First-principles data

At the optB88-vdW//rev-vdW-DF2 level, the reaction PtCl2(CO)2* → PtCl2(CO)* + CO* on Si-terminated PtSi(011) (axes b < a < c) precovered with 15.8 Si per nm² (slab cell with a surface area of 1.58 nm²) (remark: the same calculation in rev-vdW-DF2 missed its lab check on clean surfaces' barriers; the surface itself rearranges; an adsorbed state may be short-lived; the search may have missed a lower arrangement of the layer; only an estimate, as no saddle converged) shows a reaction barrier measured from the adsorbed reactant of 0.49 eV.
At the DFT-r2SCAN level, As substituting for N at an a-type threading edge dislocation (TED) in GaN (gallium mononitride) in #186 (Burgers vector 1/3⟨11-20⟩, line along [0001], glide plane (1-100), core structure: 8 ring, one defect per 10.4 Å of line) (remark: not checked against measurements) shows a Fermi level above the bulk VBM at which the defect at the core changes between charge states +2 and 0 of 0.98 eV, a Fermi level above the bulk VBM at which the defect at the core changes between charge states 0 and -2 of 1.92 eV and an ε(+1/0) − E_VBM in the bulk of 0.07 eV.